An O atom (bonded to 1 In and 2 Ga; 3.71 Å from the defect) at interstitial H (charge -1; as a hydroxyl; nearest metals Ga at 2.4 Å, In at 2.5 Å, Zn at 2.6 Å, In at 2.6 Å and Ga at 3.5 Å) in a-InGaZnO$_4$ (cooling rate 3 K/ps) was studied in DFT-r2SCAN (remark: not checked against measurements; a learned potential made the glass; metals trap two of the electrons, and in HSE06 such forms are almost never as stable as charge +1; includes a lasting rearrangement of the glass; without the cell's charged background, about 0.2 eV higher per unit of positive charge; with the core hole its sign may differ), where its ΔE$_B$(O 1s, initial state) with respect to the pristine-film O average equals 0.60 eV and its O 1s binding energy shift in the initial-state approximation, relative to the same atom without the defect equals 0.42 eV.